Ac2Te3Cl (P21/c)
functional: r2SCAN+D4
atomic volume: 32.7 Å³ per atom

orthorhombic GeO₄W (Pmmn, No. 59)
functional: r2SCAN+D4
calculated monolayer E_g,dir − E_g: 0.11 eV
IP of the freestanding monolayer: 6.81 eV
vacuum level difference across the freestanding monolayer: 0.00 eV
calculated bandgap difference ΔE_g (isolated layer minus bulk crystal): 0.84 eV
isolated-layer net areal moment density m/A: 0 μB per nm²

tetragonal BBe₂CuTe₄ (I-4, No. 82)
functional: r2SCAN
atomic volume: 22.2 Å³ per atom

LiZrS2 (R-3m)
functional: r2SCAN+rVV10
lowest of the three principal plasma energies: 1.78 eV
α_sol (flat surface): 57 %
−ε′/ε″ (633 nm): 0.00
reflectance at 633 nm: 8 %

Ruddlesden-Popper Sr2TiO4 (I4/mmm)
functional: an independent-particle absorption spectrum (r2SCAN, shifted to HSE06's gap)
birefringence at 589 nm: 0.032
refractive index at 589 nm: 2.11
calculated offset of the absorption edge above E_g: 0.32 eV

La3Po4 (I-43d)
functional: r2SCAN
net spin moment: 0.00 μB per atom

hexagonal BaLi₂P₃Pt₃ (P-6m2, No. 187), wavelength: 532, thickness: 10
functional: PBEsol
b* color value (+ yellow, − blue): 10
CIELAB chroma: 11
α_sol (flat surface): 43 %
visible light transmission (VLT) at 10 nm film thickness: 34 %
width of the photon-energy range with indefinite permittivity: 0.00 eV
absolute reflectance anisotropy between polarizations at 532 nm: 9 points

trigonal Ge₄PbSe₅ (P3m1, No. 156)
functional: vdW-DF3-opt2
net spin moment: 0.00 μB per atom

triclinic AsBSi₈ (P1, No. 1)
functional: r2SCAN
ρ: 2.77 g cm⁻³
formation energy with respect to competing phases: 50 meV/atom
E_coh: 4.63 eV atom⁻¹

rhombohedral ordered CaZr₀.₅Ti₀.₅O₃ (R3, No. 146)
functional: r2SCAN
ion-clamped dielectric constant (r²SCAN): 4.66

NaSc(SO4)2 (R3)
functional: r2SCAN+rVV10
net spin moment: 0.00 μB per atom

cubic Ca₂InPd (Fm-3m, No. 225)
functional: PBE
ρ: 4.92 g cm⁻³
formation energy with respect to competing phases: 113 meV/atom
E_coh: 2.95 eV atom⁻¹
D(E_F): 0.64 per eV per atom

tetragonal Be₅Pd₃ (P4/mmm, No. 123)
functional: r2SCAN
atomic volume: 10.5 Å³ per atom

orthorhombic BiO₄Ta
functional: HSE06
formation energy per atom: -2.26 eV atom⁻¹

orthorhombic K₂NbO₆V (Imm2, No. 44)
functional: r2SCAN
ρ: 4.14 g cm⁻³
E_coh: 5.58 eV atom⁻¹

tetragonal O₃Ti₂ (P-4m2, No. 115), wavelength: 633, thickness: 10
functional: PBEsol, for the best-conducting or the mean polarisation
lowest plasmon energy (best-conducting or mean polarization): 0.63 eV
photon energy at which the interband ε_2 reaches 1 for the best-conducting or the mean polarization: 0.72 eV

tetragonal B₂BaOs₂ (I4/mmm, No. 139), wavelength: 633, thickness: 10
functional: PBEsol
lowest of the three principal plasma energies: 1.08 eV
middle principal plasma frequency normalised by the highest: 1
reflectance at 633 nm: 36 %
−ε′/ε″ (633 nm): 0.00
CIELAB L*: 66
a*: 1

K2Si4O9 (C2)
functional: r2SCAN, of the electrons alone, at long wavelengths
refractive index (RI): 1.480
birefringence: 0.003
lab value: K2Si4O9 (amorphous): refractive index = 1.495 (at 589 nm)

SrCdGe2O6 (R3)
functional: r2SCAN
atomic volume: 12.0 Å³ per atom

orthorhombic AuNaO₂ (Pnma, No. 62)
functional: a learned potential, which relaxed it where DFT didn't
MLFF-relaxed volume: 13.24 Å³ per atom
MLIP formation energy of the MLIP-relaxed structure: -0.830 eV atom⁻¹
MLIP hull distance at the MLIP-optimized geometry: 39 meV/atom

rhombohedral MoPb₁₂S₂ (R3m, No. 160)
functional: r2SCAN+rVV10
net spin moment: 0.00 μB per atom

monoclinic Al₄O₇Sr (C2/c, No. 15)
functional: r2SCAN+rVV10
formation energy per atom: -3.35 eV atom⁻¹

trigonal In₂Mg (P-3m1, No. 164)
functional: r2SCAN
r2SCAN resistivity of a square wire of width 8 nm at 300 K: 18.2 uOhm cm

hexagonal InPt₂Y (P6₃/mmc, No. 194), wavelength: 633, thickness: 10
functional: PBEsol, for the best-conducting or the mean polarisation
remark: above a zero of ε1 at 2.78 eV that is too damped to count
lowest plasmon energy (best-conducting or mean polarization): 12.05 eV

cubic B₃Ca₄LiN₆ (Im-3m, No. 229)
functional: r2SCAN
ρ: 2.65 g cm⁻³
formation energy with respect to competing phases: -41 meV/atom
E_coh: 5.43 eV atom⁻¹
lab value: density = 2.626 g/cm³ (cubic, X-ray density)

CdZnTi2O6 (R3)
functional: r2SCAN
ω_max(Γ) without LO-TO splitting: 789 cm⁻¹
Raman shift of the strongest line from 120 to 400 cm⁻¹: 281 cm⁻¹
Raman scattering efficiency of the strongest peak in the 120–400 cm⁻¹ range: 1165.0 10⁻⁹ per cm and steradian
Raman efficiency summed over all non-longitudinal modes between 120 and 400 cm⁻¹: 3102.8 10⁻⁹ per cm and steradian
area of the most intense Raman band in the 120–400 cm⁻¹ range as a percentage of the full-spectrum area: 24 %

tetragonal AuB₄Cu₃Se₈ (P-4, No. 81)
functional: HISS
band gap calculated with HISS: 2.82 eV

tetragonal Pd₂Si₂Th (103) (I4/mmm, No. 139)
functional: PBEsol
E_vac − E_F: 4.00 eV

monoclinic CaHNbO₄ (P2₁, No. 4)
functional: r2SCAN
remark: without LO-TO splitting
highest-frequency Γ mode without LO–TO splitting: 3450 cm⁻¹

orthorhombic IScTe (Pmmn, No. 59)
functional: r2SCAN+D4
atomic volume: 34.2 Å³ per atom

tetragonal AsCuOTh (P4/nmm, No. 129)
functional: r2SCAN with spin-orbit coupling
E_inv (r2SCAN, negative for inverted bands): -0.16 eV

monoclinic Ag₂CuP₂Rb₃ (C2/m, No. 12), temperature: 300
functional: Boltzmann equation in PET-MAD, on a structure that the potential relaxed and DFT didn't
ratio of coherences' conductivity κ_C to total lattice thermal conductivity at 300 K (Boltzmann equation, machine-learned force field): 20 %
τ_4ph⁻¹/τ_tot⁻¹ for heat-carrying phonons at T = 300 K (machine-learned potential, Boltzmann equation): 21 %
MLIP-BTE mean free path Λ_50 at 50% thermal conductivity accumulation at 300 K: 9.8 nm